r2SCAN shifted to the HSE06 gap predicts that Ti2Bi2O7 (space group C2/m) has a refractive index at 589 nm (at 33° from a) of 2.28, a refractive index at 589 nm (along b) of 2.28 and a refractive index at 589 nm (at 27° from c) of 2.34.

r2SCAN+rVV10 shifted to the HSE06 gap gives SnMnK2Te4 (space group I-42m) a refractive index at long wavelengths of 2.65, an electronic permittivity of 7.02, a refractive index at 589 nm of 3.26, a birefringence at long wavelengths of 0.349, a birefringence at 589 nm of 0.743 and an onset of direct absorption at 1 per μm of 2.00 eV.

DFT-HSE06 gives BaP6N12H4 (space group Fmm2) a theoretical band gap of 5.77 eV.

DFT-r2SCAN predicts that Zr3PbCs2O8 (space group R3m) has an energy above hull of 50 meV/atom, a cohesive energy of 6.02 eV/atom, a density of 5.45 g/cm³ and a formation energy with spin-orbit coupling of -2.860 eV/atom.